Simulation summary

hybrid DFT (HSE06) gives InGa3As2Sb2 (R3m) (-3% biaxial strain in the (11-20) plane) an atomic volume of 26 Å³/atom.
HSE12 gives Sc$_2$GaAlN$_4$ (P4/mmm) (at a pressure of 4.5 GPa) a computed E$_g$ of 2.1 eV.